Calculated properties

Task: estimate the DFT (PBEsol) result for ordered Si<sub>1.5</sub>Ge<sub>1.5</sub>N<sub>4</sub> (Pm) (-1.5% biaxial strain in the (001) plane).
Answer: computed energy gap 3.37 eV

Q: What does PBE+D3 give for Cd<sub>5</sub>SnS<sub>2</sub>Se<sub>4</sub> (P3m1) (on the lattice of Cd5ZnS2Se4)?
A: The computed energy gap is 0.72 eV.